DFT results

With PBEsol+DMFT, we obtain for BaNb4O6 (space group Cmmm) a highest long-lived on-site d-electron moment in the paramagnetic (PM) phase of 0.133 μ_B and a maximum instantaneous local moment of a d shell of 1.545 μ_B. Calculations on Mn2Pt3Ni5 (space group P4/mmm) with PBEsol+DMFT yield a highest long-lived on-site d-electron moment in the paramagnetic (PM) phase of 3.440 μ_B and a maximum instantaneous local moment of a d shell of 3.616 μ_B. With PBEsol+DMFT, we obtain for a neutral Ag antisite on the Al site (Ag(Al)) (next to 8 Al and 4 Ti) in TiAgCuAl9 (space group P4mm) (calculated in a cell of 24 atoms) a highest long-lived on-site d-electron moment in the paramagnetic (PM) phase of 0.198 μ_B and a maximum instantaneous local moment of a d shell of 1.680 μ_B. Calculations on KCr3O8 (space group P-1) with PBEsol+DMFT yield a highest long-lived on-site d-electron moment in the paramagnetic (PM) phase of 2.803 μ_B and a maximum instantaneous local moment of a d shell of 2.992 μ_B. Calculations on lithium niobate-type magnesium metatitanate with PBEsol+DMFT yield a highest long-lived on-site d-electron moment in the paramagnetic (PM) phase of 0.000 μ_B and a maximum instantaneous local moment of a d shell of 1.169 μ_B. Calculations on CuAl2-type dichromium boride with PBEsol+DMFT yield a highest long-lived on-site d-electron moment in the paramagnetic (PM) phase of 0.238 μ_B and a maximum instantaneous local moment of a d shell of 1.937 μ_B. With PBEsol+DMFT, we obtain for the (100) face of MnCoNi2 (space group I4/mmm) (5.2-Å-thick slab) a highest long-lived on-site d-electron moment in the paramagnetic (PM) phase of 3.810 μ_B and a maximum instantaneous local moment of a d shell of 3.908 μ_B. Calculations on D022 titanium trialuminide with PBEsol+DMFT yield a highest long-lived on-site d-electron moment in the paramagnetic (PM) phase of 0.154 μ_B and a maximum instantaneous local moment of a d shell of 1.669 μ_B.